[r²SCAN] orthorhombic Mn3CAs (No. 63): average atomic basin volume of manganese from Bader analysis = 10.6 Å3, average atomic basin volume of carbon from Bader analysis = 10.8 Å3, average atomic basin volume of arsenic from Bader analysis = 19.3 Å3
[r²SCAN] rhombohedral InWTi6 (No. 166): average atomic basin volume of titanium from Bader analysis = 13.7 Å3, average atomic basin volume of tungsten from Bader analysis = 30.4 Å3, average atomic basin volume of indium from Bader analysis = 28.7 Å3
[r2SCAN+rVV10] Cs2Sr2USe6 (C2/m): average atomic basin volume of cesium from Bader analysis = 39.5 Å3, average atomic basin volume of strontium from Bader analysis = 19.8 Å3, average atomic basin volume of uranium from Bader analysis = 18.8 Å3, average atomic basin volume of selenium from Bader analysis = 40.8 Å3
[r²SCAN] orthorhombic IrSc3 (No. 62): average atomic basin volume of scandium from Bader analysis = 15.5 Å3, average atomic basin volume of iridium from Bader analysis = 39.1 Å3
[r²SCAN] rhombohedral ZnCuF6 (No. 148): average atomic basin volume of copper from Bader analysis = 6.5 Å3, average atomic basin volume of zinc from Bader analysis = 7.6 Å3, average atomic basin volume of fluorine from Bader analysis = 13.1 Å3
[r²SCAN] tetragonal InPt2Y2 (No. 127): average atomic basin volume of yttrium from Bader analysis = 14.8 Å3, average atomic basin volume of platinum from Bader analysis = 27.2 Å3, average atomic basin volume of indium from Bader analysis = 26.0 Å3
[r2SCAN+rVV10] rhombohedral Sn2AuSeS3 (No. 166): average atomic basin volume of gold from Bader analysis = 25.6 Å3, average atomic basin volume of tin from Bader analysis = 17.9 Å3, average atomic basin volume of selenium from Bader analysis = 35.7 Å3, average atomic basin volume of sulfur from Bader analysis = 25.9 Å3
[r2SCAN+rVV10] tetragonal Sr3BaCl8 (No. 139): average atomic basin volume of barium from Bader analysis = 25.7 Å3, average atomic basin volume of strontium from Bader analysis = 18.8 Å3, average atomic basin volume of chlorine from Bader analysis = 32.1 Å3
[r2SCAN+rVV10] ErPSe4 (P-1): average atomic basin volume of erbium from Bader analysis = 15.8 Å3, average atomic basin volume of phosphorus from Bader analysis = 14.5 Å3, average atomic basin volume of selenium from Bader analysis = 32.2 Å3
[r2SCAN+rVV10] monoclinic Mg3Rb2Cl8 (No. 12): average atomic basin volume of rubidium from Bader analysis = 27.7 Å3, average atomic basin volume of magnesium from Bader analysis = 5.5 Å3, average atomic basin volume of chlorine from Bader analysis = 32.8 Å3
[r²SCAN] orthorhombic Nb2InS4 (No. 44): average atomic basin volume of indium from Bader analysis = 28.2 Å3, average atomic basin volume of niobium from Bader analysis = 13.0 Å3, average atomic basin volume of sulfur from Bader analysis = 24.2 Å3
[r²SCAN] orthorhombic Al9Cu4Y11 (No. 65): average atomic basin volume of yttrium from Bader analysis = 17.2 Å3, average atomic basin volume of copper from Bader analysis = 22.5 Å3, average atomic basin volume of aluminum from Bader analysis = 27.8 Å3
[r2SCAN+rVV10] monoclinic NiTe2Se2 (No. 12): average atomic basin volume of nickel from Bader analysis = 12.1 Å3, average atomic basin volume of tellurium from Bader analysis = 28.8 Å3, average atomic basin volume of selenium from Bader analysis = 28.4 Å3
[r2SCAN+U] cubic Cr4Mn3CeO12 (No. 204): average atomic basin volume of cerium from Bader analysis = 15.5 Å3, average atomic basin volume of manganese from Bader analysis = 8.9 Å3, average atomic basin volume of chromium from Bader analysis = 7.4 Å3, average atomic basin volume of oxygen from Bader analysis = 11.0 Å3
[r2SCAN+rVV10] orthorhombic Ce2Te5 (No. 63): average atomic basin volume of cerium from Bader analysis = 21.5 Å3, average atomic basin volume of tellurium from Bader analysis = 35.2 Å3
[r²SCAN] monoclinic Fe3HfSi2 (No. 12): average atomic basin volume of hafnium from Bader analysis = 13.7 Å3, average atomic basin volume of iron from Bader analysis = 12.3 Å3, average atomic basin volume of silicon from Bader analysis = 15.2 Å3